1. CoGeTe (space group Pbca, #61), neutral Co vacancy, vs. pure elements, 24 atoms/cell: DFT (LDA) (remark: doubtful: it includes the strain energy of another functional's geometry) defect formation enthalpy ΔH$_{f}$ 1.92 eV
2. scandium palladium telluride Sc$_{2}$Pd$_{8}$Te (space group P4/mmm, #123), neutral Pd on the Sc site, vs. pure elements, 33 atoms/cell: DFT (r2SCAN) defect formation enthalpy ΔH$_{f}$ 3.63 eV
3. Ga2AlP3 (space group Pm), neutral Ga vacancy (site 4 of 4), 24-atom cell, from the pure elements: r2SCAN+D3(BJ)-ATM (remark: doubtful: it includes the strain energy of another functional's geometry) defect formation enthalpy ΔH$_{f}$ 4.82 eV
4. ordered Y$_{3}$Sc$_{0.5}$In$_{0.5}$N$_{4}$ (space group P2/m, #10), neutral Y vacancy (site 3 of 4), vs. pure elements, 32 atoms/cell: DFT (PBEsol) defect formation enthalpy ΔH$_{f}$ 9.07 eV
5. hafnium vanadium carbide Hf$_{6}$VC$_{7}$ (space group C2/m, #12), neutral C vacancy (site 2 of 4), vs. pure elements, 42 atoms/cell: hybrid DFT (HSE06) (remark: doubtful: it includes the strain energy of another functional's geometry) defect formation enthalpy ΔH$_{f}$ 0.95 eV
6. NbMo11Al4 (space group Amm2), neutral Mo vacancy (site 5 of 6), 32-atom cell, from the pure elements: DFT (r2SCAN) defect formation enthalpy ΔH$_{f}$ 3.89 eV
7. Pd9CuIn2 (space group P4/mmm), neutral Cu-on-In antisite, 24-atom cell, from the pure elements: PET-OMat-S (machine-learned potential) defect formation enthalpy ΔH$_{f}$ 1.63 eV
8. Mg2ZrRh (space group C2/m), neutral Zr vacancy, 32-atom cell, from the pure elements: DFT (PBEsol) defect formation enthalpy ΔH$_{f}$ 2.20 eV
9. intermetallic Zr$_{3}$PdZn$_{2}$ (space group P4/mmm, #123), neutral Zn vacancy, vs. pure elements, 24 atoms/cell: DFT (PBEsol) defect formation enthalpy ΔH$_{f}$ 1.60 eV
10. yttrium fluoroselenide (space group Pnma, #62), neutral interstitial H, vs. pure elements, 24 atoms/cell: DFT (LDA) (remark: doubtful: it includes the strain energy of another functional's geometry) defect formation enthalpy ΔH$_{f}$ 1.67 eV
11. intermetallic HfCoAl$_{5}$ (space group P4/mmm, #123), neutral Co vacancy, vs. pure elements, 28 atoms/cell: DFT (r2SCAN) defect formation enthalpy ΔH$_{f}$ 2.22 eV
12. Y4SiPTe2 (space group P2/m), neutral Te-on-Si antisite, 32-atom cell, from the pure elements: PET-OMAD-S (machine-learned potential) defect formation enthalpy ΔH$_{f}$ -1.04 eV
13. TiNbSi$_{2}$As$_{2}$ (space group P4mm, #99), neutral Si vacancy, vs. pure elements, 24 atoms/cell: PBEsol+SOC defect formation enthalpy ΔH$_{f}$ 2.40 eV
14. beryllium mercury sulfide BeHg$_{3}$S$_{4}$ (space group Cm, #8), neutral interstitial H, vs. pure elements, 32 atoms/cell: hybrid DFT (HSE06) (remark: doubtful: it includes the strain energy of another functional's geometry) defect formation enthalpy ΔH$_{f}$ 1.13 eV
15. Y2TiPd9 (space group P4/mmm), neutral Y vacancy, 24-atom cell, from the pure elements: hybrid DFT (HSE06) (remark: doubtful: it includes the strain energy of another functional's geometry) defect formation enthalpy ΔH$_{f}$ 5.72 eV
16. intermetallic RhCuAl$_{2}$ (space group Fm-3m, #225), neutral Rh vacancy, vs. pure elements, 32 atoms/cell: r2SCAN+SOC defect formation enthalpy ΔH$_{f}$ 2.25 eV
17. Ca2Mg5As3N2 (space group I4/mmm), neutral Mg vacancy (site 2 of 2), 24-atom cell, from the pure elements: SG4 (remark: doubtful: it includes the strain energy of another functional's geometry) defect formation enthalpy ΔH$_{f}$ 4.22 eV
18. yttrium iridium copper phosphide Y$_{2}$Ir$_{4}$CuP$_{3}$ (space group P-4m2, #115), neutral Cu vacancy, vs. pure elements, 40 atoms/cell: DFT (PBEsol) defect formation enthalpy ΔH$_{f}$ -0.41 eV
19. intermetallic TaNbMoRh (space group F-43m, #216), neutral Rh on the Nb site, vs. pure elements, 32 atoms/cell: AM05 (remark: doubtful: it includes the strain energy of another functional's geometry) defect formation enthalpy ΔH$_{f}$ 0.32 eV
20. ordered Sn$_{0.375}$Ge$_{0.25}$Si$_{0.375}$ (space group P3m1, #156), neutral Si vacancy (site 2 of 3), vs. pure elements, 32 atoms/cell: DFT (LDA) defect formation enthalpy ΔH$_{f}$ 1.30 eV
21. Ru5Pt3 (space group Cmm2), neutral Pt-on-Ru antisite (next to 6 Pt and 6 Ru), 32-atom cell, Ru-rich: r2SCAN+D3(BJ)-ATM defect formation enthalpy ΔH$_{f}$ 0.16 eV
22. intermetallic Y$_{5}$NiPb$_{3}$ (space group P6$_{3}$/mcm, #193), neutral Y on the Ni site, vs. pure elements, 36 atoms/cell: DFT (r2SCAN) defect formation enthalpy ΔH$_{f}$ 2.07 eV
23. intermetallic RuNiAl$_{12}$ (space group Amm2, #38), neutral Ru interstitial, vs. pure elements, 28 atoms/cell: DFT (r2SCAN) defect formation enthalpy ΔH$_{f}$ -0.47 eV
24. intermetallic ScPt$_{6}$Al (space group P4/mmm, #123), neutral interstitial B, vs. pure elements, 32 atoms/cell: r2SCAN+SOC (remark: doubtful: it includes the strain energy of another functional's geometry) defect formation enthalpy ΔH$_{f}$ -0.16 eV
25. ordered BaIrSn$_{0.5}$Si$_{0.5}$ (space group P4mm, #99), neutral Ba vacancy (next to 4 Ir and 4 Sn), vs. pure elements, 24 atoms/cell: DFT (PBEsol) defect formation enthalpy ΔH$_{f}$ 1.46 eV
26. intermetallic Sr$_{2}$Au$_{3}$Bi (space group Fmmm, #69), neutral Bi vacancy, vs. pure elements, 36 atoms/cell: hybrid DFT (HSE06) (remark: doubtful: it includes the strain energy of another functional's geometry) defect formation enthalpy ΔH$_{f}$ 1.88 eV
27. lanthanum tin antimonide La$_{4}$SnSb$_{2}$ (space group I-42d, #122), neutral Sb vacancy, vs. pure elements, 28 atoms/cell: optB88-vdW (remark: doubtful: it includes the strain energy of another functional's geometry) defect formation enthalpy ΔH$_{f}$ 3.80 eV
28. Sc$_{4}$Sb$_{2}$PS (space group P2/m, #10), neutral Sc vacancy (next to 2 P, 1 S and 3 Sb), vs. pure elements, 32 atoms/cell: PET-OMAD-S (machine-learned potential) defect formation enthalpy ΔH$_{f}$ 3.34 eV
29. intermetallic MnAu$_{5}$In (space group P4/mmm, #123), neutral Mn vacancy, vs. pure elements, 28 atoms/cell: DFT (r2SCAN) defect formation enthalpy ΔH$_{f}$ 0.83 eV
30. HfCoAl (space group P31m), neutral Co vacancy (6-fold site), 27-atom cell, from the pure elements: MS-PBEl (remark: doubtful: it includes the strain energy of another functional's geometry) defect formation enthalpy ΔH$_{f}$ 0.87 eV
31. zirconium titanium tin selenide Zr$_{2}$TiSn$_{2}$Se$_{10}$ (space group P3m1, #156), neutral Sn on the Zr site (site 1 of 2), vs. pure elements, 45 atoms/cell: MACE-MPA-0+D3(BJ) (machine-learned potential) defect formation enthalpy ΔH$_{f}$ 3.51 eV
32. intermetallic CaMn$_{2}$Bi$_{2}$ (space group P-3m1, #164), neutral Mn on the Bi site, vs. pure elements, 30 atoms/cell: DFT (LDA) (remark: doubtful: it includes the strain energy of another functional's geometry) defect formation enthalpy ΔH$_{f}$ 4.20 eV